Computed values

crystal  space group  case  functional  calculated E_gap [eV]  expt.
V3W (110)  No. 225  8.5 Å film  HSE  0.00  -
PbN3Br  No. 62  -  r²SCAN  2.98  -
Ca2ZnNSb  No. 123  -  sX-LDA  0.00  -
GeRhTe3  No. 148  -  r2SCAN+D3(BJ)  0.31  -
NaNiO6I (11-20)  No. 149  7.4 Å film  r²SCAN  0.81  -
Al3InNPAs2  No. 25  -  HSE  0.98  -
HfZr2Ag (110)  No. 123  8.9 Å film  HSE  0.00  -
Nb4AlGeC2  P-6m2  -  HSE  0.00  -
In5AlP4Sb2  Cm  -  HSE  0.45  -
Ti4AlSb  -  (110) film, about 10 Å thick (on the ordered crystal's own axes)  HISS  0.00  -
CsAgCl2  P4/nmm  (100) surface, 12.4 Å film  r2SCAN+D4  2.78  CsAgCl2 (Cmcm): optical gap = 4.38 eV (powder, indirect, microcrystals grown with NaCl additive (Na/Ag = 0.5), Tauc plot)
Cr  Pm-3n  -  PBEsol+DMFT  0.00  Cr (bcc, Im-3m): band gap = 0 eV (a metal, no gap)